an N dangling bond (backed by two Si) near the interface of SiO2 on Si3N4, 0.4 Å into the amorphous Si3N4 from interface 1 by HISS (remark: one site in one model; the same calculation in HSE06 missed its lab check) => trap energy E_T − E_V for the 0/-1 transition, with respect to the a-Si3N4 valence band 1.33 eV